Cs2TiI5 (I4mm); r2SCAN+U+rVV10; E_hull 61 meV/atom; ρ 4.11 g/cm3; formation enthalpy with spin-orbit coupling -1.327 eV per atom